Simulation summary

According to PBEsol ΔSCF on r2SCAN+rVV10 geometries, a C atom (in a molecule with no bond to the surface; bonded to H and 2 C; one of 3 alike) of intact adsorbed pyridine on α-cristobalite SiO₂(101) slab with single (Q3) silanols at a coverage of 4.9 nm⁻² (surface concentration Γ = 0.61 nm⁻²) (remark: not checked against measurements) has a core-level C 1s binding-energy shift (relative to C bonded to H and 2 C in gaseous pyridine, 1.39 and 1.39 Å from its heavy neighbours) of 0.04 eV.

At the RPBE ΔSCF on r2SCAN+rVV10 geometries level, a C atom (bonded to H, O and C, and to Ru of the surface) of intact adsorbed butanal on Ru(0001) with one hcp-bound O atom per four top-layer Ru atoms (2×2 periodicity) (surface concentration Γ = 0.99 nm⁻²) (remark: not checked against measurements) shows a core-level C 1s binding-energy shift (relative to C bonded to H, O and C in gaseous butanal, after adding the adsorbate-free surface's work function) of -3.85 eV.